Calculated properties

When Ni1 Rh2 Sb3 Te3 in P2_12_12_1 is calculated with DFT (r2SCAN), the mean atomic volume is 22.1 A^3/atom.

We ran r²SCAN+D4 on orthorhombic GeS in Pnma and found that its formation energy from the elements is -0.28 eV/atom. Measurements on it find a formation enthalpy of -69 kJ/mol (orthorhombic).

We ran r²SCAN, against HSE06's band edges on interstitial H in delafossite CuGaO2 in R-3m and found that its donor energy level below the bottom of the conduction band is 1.64 eV, its acceptor level of interstitial hydrogen above the valence-band maximum is 2.32 eV and its deepest defect transition level, from the nearer of the VBM and CBM is 0.80 eV.

When the (10-12) surface plane of C1 Hf2 Hg1 in P6_3/mmc is calculated with r²SCAN+rVV10, the workfunction is 3.72 eV.

When CsLiY2O4 in P63mc is calculated with DFT (r2SCAN), the mean atomic volume is 15.9 A^3/atom.

When Au1 Cs1 H2 in P4/mmm is calculated with DFT (r2SCAN), the crystal density is 5.88 g/cm3, the ΔE vs. competing phases is 5 meV/atom and the E_coh is 2.50 eV/atom.

We ran RPBE on the (112) surface plane of Ac1 In1 Pt1 Sn2 in P4/nmm and found that its RPBE ΔE_ads(*C) is 3.81 eV, its energy of adsorption of CH3 (GGA-RPBE) is 0.83 eV and its RPBE ΔΔE_ads (C − CH3) is 2.98 eV.

When CsLiWO4 (cesium lithium tungstate) in C222_1 is calculated with DFT (r2SCAN), the EST (electron) is 1.09 eV, the electron polaron level depth (E_CBM − ε_pol) is 2.76 eV and the W-centered electron polaron level depth is 2.76 eV.

When NiTiNbSe6 in P3m1 is calculated with r²SCAN+rVV10, the mean atomic volume is 21.0 A^3/atom.

We ran r²SCAN+rVV10 on LaPdSbO6 in P312 and found that its mean atomic volume is 13.7 A^3/atom.

When GaIn3As4 deformed to +2% strain is calculated with golden rule with model ε(q) on k·p from HSE with spin-orbit coupling, exact exchange interpolated by composition, the log10 of the direct hole Auger coefficient Cp is -27.61 cm⁶/s.

When Rb2SnCl6 in Fm-3m is calculated with r²SCAN+rVV10, the net spin moment is 0.00 Bohr magnetons per atom.

When CaCeBi2O6 in P-1 is calculated with DFT (r2SCAN), the ΔE vs. competing phases is 62 meV/atom.

We ran r²SCAN+rVV10 on Ta9Bi in Pmmn and found that its computed electronic band gap is 0.00 eV.

When As6 O25 Si4 Sn1 in R3 is calculated with DFT (r2SCAN), the formation energy from the elements is -1.84 eV/atom.

We ran DFT (PBE) on the (103) surface plane of P1 S1 V1 in Immm and found that its workfunction is 4.68 eV.